Computed values

Ho6FeBi2 [P-62m]
functional: r2SCAN+rVV10
bulk elastic modulus: 62 GPa

CdNiFe4O8 [R3m]
functional: r2SCAN+U
bulk elastic modulus: 179 GPa